Formula & Case & Method & Remark & E$_{seg}$ at the most stable site, relative to a bulk HfO$_2$ interstitial site (negative = bound) [eV] \\
\hline
interstitial H at the (-111) twin boundary in monoclinic HfO2 & charge +1, one solute atom per 1.32 nm² & HSE06 & not checked against measurements; no finite-size charge correction; the two grains differ in potential & -0.87 \\